rhombohedral RhInSr3O6 (R-3c) / r2SCAN+rVV10 / calculated Kane energy parameter of the lowest vertical band-to-band transition 0.00 eV
monoclinic MoLi4O5 (Cc), gap: HSE06, wavelength: 1550, thickness: 500 / r2SCAN+rVV10 / calculated Kane energy parameter of the lowest vertical band-to-band transition 0.01 eV
orthorhombic HfCuCsSe3 (Cmcm) / r2SCAN+rVV10 / calculated Kane energy parameter of the lowest vertical band-to-band transition 0.19 eV
orthorhombic CuNaS (Pnma) / r2SCAN+rVV10 / calculated Kane energy parameter of the lowest vertical band-to-band transition 1.11 eV